Calculated properties

When NaBaBi (space group F-43m) is calculated with r2SCAN meta-GGA, the CBM effective mass is 0.18 m0.

When BaSr3Cl4F4 (space group I4mm) is calculated with DD-r2SCANH, the calculated band gap is 7.59 eV.

When CaAg4P2 (space group Cmmm) (-0.8% biaxial strain in the (001) plane) is calculated with HSE06 hybrid DFT, the N(E) within ~0.2 eV of E_F is 0.186 states/eV per atom, the E_strained − E_unstrained is 1.011 meV/atom and the average of the two in-plane principal stresses (tension taken as positive) is -1.209 GPa.

When tetradymite (Bi₂STe₂) is calculated with r2SCAN+rVV10 (remark: without LO-TO splitting), the highest-frequency Γ mode without LO–TO splitting is 203 cm⁻¹.

When D019 Co₃W (space group P6₃/mmc) (-2% uniaxial strain parallel to [0001]) is calculated with r2SCAN+rVV10, the N(E) within ~0.2 eV of E_F is 0.609 states/eV per atom, the spin polarization near E_F is 10.69 %, the largest local spin magnetic moment μ_spin is 0.550 μ_B, the E_strained − E_unstrained is 5.077 meV/atom and the uniaxial normal stress (compression negative) is -7.565 GPa.

We ran PET-MAD-S 1.6 (machine-learned potential) on Rb4ZnAs2 (space group R-3m) and found that its cell volume per atom is 40.8 Å3/atom.

When tetragonal C₄HfTi₄ (space group I4/m) is calculated with r2SCAN+SOC, the E_f is -1.00 eV atom⁻¹.

We ran HSE06 hybrid DFT on rhombohedral CdPb₃S₃Se (space group R3m) and found that its calculated band gap is 1.41 eV.